DFT results

compound & symmetry & system & theory & remark & result \\
\hline
GeZnO2 & P4mm & - & rVV10 & - & ΔE$_{f}$ -1.1 eV/atom \\
iron iridium nickel germanide (FeIr$_{3}$Ni$_{3}$Ge) & P4mm & - & MACE-MPA-0 (machine-learned potential) & not the ground state & compression modulus 229 GPa \\
ruthenium iridium nickel silicide (RuIrNiSi$_{6}$) & Imm2 & - & GGA-PBEsol & - & crystallographic density D$_{x}$ 6.703 g/cm³; mean distance to the closest neighbouring atom 2.364 Å; a-axis length 3.878 Å; unit cell dimension b 5.669 Å; c-axis lattice parameter 11.73 Å; avg. NN distance at the Ir site (8 neighbors) 2.457 Å \\
niobium titanium oxide (NbTi$_{3}$O$_{8}$) & P2/m & biaxially strained by +2% in the (010) plane, cell otherwise fixed & r²SCAN & - & mean distance to the closest neighbouring atom 1.987 Å; shortest center-to-vertex distance in the O coordination polyhedron 1.948 Å; distance from oxygen to the furthest atom in its first coordination sphere 2.072 Å \\